DFT results

* hexagonal diamond Si: CHGNet 0.3.0 (machine-learned potential) Voigt–Reuss–Hill shear modulus 46.88 GPa, Hill-averaged Young's modulus 118.7 GPa, elastic tensor component C11 144.6 GPa, elastic tensor component C12 58.88 GPa, elastic tensor component C13 47.79 GPa, elastic tensor component C33 163.1 GPa; vs observed: Si (Fd-3m): shear modulus 63.7 GPa (300 K), Young's modulus 165 GPa
* ordered AlAs0.75Sb0.25 (space group P-4m2): GFN1-xTB (tight binding) mean atomic volume 22.6 Å^3/atom
* YGaAl2N4 (space group C2/m): HSE06 calculated density 5.501 g/cc, average distance from each atom to its closest neighbor 2.047 Å, lattice constant a 10.15 Å, lattice constant b 3.051 Å, length of lattice vector c 5.314 Å, angle between the a and c axes of the conventional cell 99.80 degrees
* RhCuF6 (space group C2/m), 33% unlike-species pairs, C2/m ordering: rVV10 magnetic moment 0.25 μB per atom
* LuNi2Si3 (space group I4/mmm): PET-OMat-S (machine-learned potential) bulk modulus K 134 GPa
* Ti3SiO (space group Cmcm): HSE06 average DOS within approximately ±0.2 eV of the Fermi level 0.252 states/eV per atom
* YZnSn (space group P63/mmc), -0.5% biaxial strain in the (0001) plane: r²SCAN+D3(BJ) (remark: doubtful) elastic strain energy 0.460 meV atom⁻¹
* Nb2NiBi (space group P21/m), +0.5% biaxial strain in the (010) plane: HSEsol+SOC mean atomic volume 17.6 Å^3/atom